DFT (r2SCAN) run on silicon (Fd-3m), ordered alloy with B substituting for 1 of 32 Si atoms, Si31B (I-43m), uncharged cell, pure shear stress on (111) along [11-2], other stresses zero (remark: on a coarse k-mesh that may miss the band edges) finished: bandgap between the highest occupied and lowest unoccupied states at the maximum of the r2SCAN stress–strain curve (zero if the guest species contributes free carriers) = 0.00 eV